Simulation summary

Task: estimate the GLLB-SC result for 2H-WTe2 (P63/mmc) (remark: doubtful).
Answer: CBM effective mass 0.45 m0

Task: estimate the LDA result for a 2D form of β-ZrNCl (2 layers).
Answer: CBM effective mass 0.58 m0

Q: What does PBE+D3(BJ) give for ordered Zr0.5Ti0.5Cl4 (P2, monoclinic) (remark: doubtful)?
A: The CBM effective mass is 5.60 m0.

Task: estimate the LDA result for a 2D form of InGa5Se4S2 (Cm, monoclinic) (2 layers).
Answer: CBM effective mass 0.15 m0

Q: What does LDA give for Ag3CrO4Br (P4/nmm)?
A: The CBM effective mass is 1.71 m0.

Q: What does mBJ give for ordered Sn0.25Si0.75O2 (C2/m, monoclinic)?
A: The CBM effective mass is 0.40 m0.

Task: estimate the RPBE result for In2Sc3AlN6 (Cm, monoclinic).
Answer: CBM effective mass 0.32 m0

Q: What does LDA give for CdAl2S2O2 (Imma, orthorhombic)?
A: The CBM effective mass is 0.26 m0.

Q: What does LDA give for ordered Sb2S1.5Se1.5 (Pm, monoclinic)?
A: The CBM effective mass is 0.43 m0.

Task: estimate the LDA result for Mo3S4Se2 (Cm, monoclinic) (remark: doubtful).
Answer: CBM effective mass 0.58 m0

Q: What does r²SCAN give for NaLaHfSnO6 (I-4, tetragonal) (remark: doubtful)?
A: The CBM effective mass is 1.10 m0.

Task: estimate the RPBE result for Zn2SeTe (P3m1).
Answer: CBM effective mass 0.09 m0

Q: What does GGA-PBE give for Bi2SnGeO7 (Imma, orthorhombic)?
A: The CBM effective mass is 0.63 m0.

Q: What does PBE+D3(BJ) give for CdHg3I2Br6 (Pmm2)?
A: The CBM effective mass is 0.23 m0.

Q: What does GGA-PBEsol give for CdZn4S5 (R3m)?
A: The CBM effective mass is 0.16 m0.

Q: What does r²SCAN give for In5AlAs4P2 (Pmm2, orthorhombic)?
A: The CBM effective mass is 0.05 m0.

Task: estimate the GGA-PBEsol result for Cs2Pb2I3ClBr2 (Fmmm).
Answer: CBM effective mass 0.16 m0

Task: estimate the RPBE result for La3AlO6 (Cmc2_1, orthorhombic) (remark: doubtful).
Answer: CBM effective mass 1.93 m0

Q: What does LAK give for IrSbS (Pmn2_1, orthorhombic)?
A: The CBM effective mass is 0.53 m0.

Q: What does LDA give for HfPbSi4N8 (R3m, rhombohedral) (remark: doubtful: the gap is so narrow that the bands may be inverted)?
A: The CBM effective mass is 0.22 m0.

Task: estimate the GGA-PBEsol result for BeHgZn2Se2Te2 (Pmm2).
Answer: CBM effective mass 0.07 m0

Q: What does r²SCAN give for Li3InCo2O6 (C2/m, monoclinic)?
A: The CBM effective mass is 1.92 m0.

Task: estimate the LDA result for Na2TaVO6 (R3, rhombohedral).
Answer: CBM effective mass 1.44 m0

Task: estimate the GGA-PBE result for Sn2SiGeO8 (Immm, orthorhombic).
Answer: CBM effective mass 0.18 m0

Task: estimate the LDA result for TlMgCl3 (P6_3/mmc, hexagonal).
Answer: CBM effective mass 0.55 m0

Q: What does GGA-PBE give for CdAlInTe4 (I-4, tetragonal)?
A: The CBM effective mass is 0.13 m0.

Q: What does LDA (VWN) give for tetradymite (Bi2Te2S) (R-3m, rhombohedral) (remark: doubtful: the gap is so narrow that the bands may be inverted)?
A: The CBM effective mass is 0.07 m0.

Task: estimate the GGA-PBE result for Al3P2As (Cm) (remark: doubtful).
Answer: CBM effective mass 0.32 m0

Q: What does r²SCAN give for Tl3InS4 (I422, tetragonal)?
A: The CBM effective mass is 0.29 m0.

Task: estimate the GGA-PBE result for ScIn2Ga3N6 (Cm, monoclinic).
Answer: CBM effective mass 0.14 m0

Task: estimate the GGA-PBEsol result for ordered In0.5Ga0.5S (R3m, rhombohedral).
Answer: CBM effective mass 0.17 m0

Q: What does PBE+D3(BJ) give for Bi2Sb2SeSTe4 (Cm, monoclinic)?
A: The CBM effective mass is 0.16 m0.